Computed values

Within HSE12, Ti4C3 (R3m, #160) is found to have a computed energy gap of 0.00 eV.

Li3Au3H4F2 (Cm) was studied in HSE, where its computed energy gap equals 1.75 eV.

In3V2Nb (C2/m, #12) was studied in HISS, where its computed energy gap equals 0.00 eV.

Sn2Zn2Cu4Se7S (P1, #1) (at 1.5 gigapascals) was studied in GGA-PBEsol, where its computed energy gap equals 0.00 eV.

Within optB88-vdW, CaSnF6 (P312) (at 4 GPa) is found to have a computed energy gap of 5.87 eV.

Ni4PdCr (F-43m, #216) was studied in HSE (remark: not the ground state), where its computed energy gap equals 0.00 eV.

Pd3Ag (I4/mmm) was studied in HISS, where its computed energy gap equals 0.00 eV.

Measurements on Fe2O3 (R-3c) find a band gap of 2.3 eV. Within PBEsol+SOC, Fe2O3 (R-3c, #167) is found to have a computed energy gap of 0.00 eV.